Simulation summary

| compound | space group | method | result |
|---|---|---|---|
| monoclinic SnBeRbCl5 | C2/c, No. 15 | r²SCAN+rVV10 | CBM effective mass 1.60 m₀ |
| trigonal AlCo3Mn5Nb3 | P3m1, No. 156 | DFT-r2SCAN | bulk modulus K 143 GPa |
| tetragonal MnLiO2 | - | r²SCAN+U shifted to the HSE06 gap | n_o(589 nm) 2.20; refractive index n_c at 589 nm 1.88 |
| tetragonal AlPd3La2Si4 | P-4m2, No. 115 | DFT-r2SCAN | real part of the dielectric function at 633 nm 2.5; ε_2 at 633 nm 15 |
| LaIrIn4 | Cmcm | DFT-r2SCAN | modulus of rigidity 33.8 GPa; elastic modulus 88.9 GPa; Poisson's ratio σ 0.31; crystallographic density D_x 9.16 g/cm3; inverse volume compressibility 79.3 GPa; universal anisotropy index A^U 1.0 |
| orthorhombic CoErC2 | Amm2, No. 38 | DFT-r2SCAN | CIELAB lightness L* 66; a* value 5; b* value -5; CIE 1976 a,b chroma 7 |
| monoclinic Au4Ba3P2 | C2/m, No. 12 | r²SCAN+rVV10 | abs. cross section per particle volume (small sphere in water, 400–700 nm) 17 μm²/μm³; abs. cross section per particle volume (small sphere in water, 700–1350 nm) 6.5 μm²/μm³ |
| monoclinic RuMgO4 | P21/c, No. 14 | DFT-r2SCAN | mean Mg Bader volume 4.6 Å³; mean Ru Bader volume 9.3 Å³; mean O Bader volume 12.6 Å³ |